DFT results

Q: What does RPBE//rev-vdW-DF2 give for the reaction Mo(PhMe)2* → Mo(PhMe)* + PhMe* on Mo(110) precovered with 9.1 O per nm² (1.75 nm² cell) (remark: the barrier may be too high, as the path starts above the reactants' lowest state; the path may rise further; any barrier to entering the layer is left out; only an estimate, as no saddle converged)?
A: The TS energy vs. gas-phase reactant is 2.63 eV.

Task: estimate the r2SCAN+rVV10//rev-vdW-DF2 result for the reaction Ru(tmm)(CO)3* → Ru(tmm)(CO)2* + CO* on Ru(10-15) precovered with 11.8 H per nm² (1.69 nm² cell, tmm: trimethylenemethane) (remark: the same calculation in rev-vdW-DF2 missed its lab check on clean surfaces' barriers).
Answer: TS energy vs. gas-phase reactant -4.11 eV